First-principles data

According to r²SCAN-L, a substitutional Cd impurity at the Sb site in Hf₂Ti₂BiSb [I4mm] (1 of 5 replaced) has a N(E) within ~0.4 eV of EF of 0.727 states/eV per atom. At the PBEsol level, a (010) slab of AgCu₉ [C2/m] (d_slab = 7.2 Å) shows a WF of 4.65 eV. At the vdW-DF3-opt1 level, a neutral vacancy on the Sr sublattice in Ba₈Sr₂Ca [P1̄] (relative to the pure elements, supercell of 33 atoms) (remark: doubtful: it includes the strain energy of another functional's geometry) shows a defect formation energy of 1.18 eV. According to r2SCAN, TiRhPtCu [P1̄] has a lattice parameter along the a axis of 3.526 Å, a lattice parameter b of 3.871 Å, a length of lattice vector c of 4.043 Å, a ρ of 12.32 g cm⁻³, a mean NN distance of 2.618 Å and a mean bond length at the Cu site for 12-fold coordination of 2.700 Å. At the r²SCAN+rVV10 level, PtNb₂S₄Se₂ [C2/m] shows a N(E) within ~0.4 eV of EF of 0.152 states/eV per atom. At the evGW0@r²SCAN level, S substituting for O in tetragonal scheelite BiVO4 [I41/a] (6.25% S) shows a computed largest Eg near the Fermi energy of 3.702 eV and a computed gap between the highest occupied and lowest unoccupied levels of 3.702 eV. At the r²SCAN+SOC level, Lu₂AlGaC₂ [Pm] (remark: doubtful: it includes the strain energy of another functional's geometry) shows a mixing enthalpy with respect to Cmcm LuAlC and Cmcm LuGaC of -5.261 meV per atom. According to r2SCAN, a neutral vacancy on the Te sublattice (site 2 of 2) in Zr₂Te [C2/m] (Zr-rich environment, 36 atoms per supercell) has a defect formation energy of 1.45 eV.